Q: What does hybrid DFT (HSE06) give for Ba2FeTeO6 (I4/mmm)?
A: The theoretical band gap is 1.71 eV.

Q: What does DFT (r2SCAN) give for niobium germanide (Nb2Ge) (I4/mmm)?
A: The CIELAB lightness is 79, the a* (CIELAB colour) is 0.00, the b* (CIELAB color) is 7 and the C* value in CIELAB color space is 7.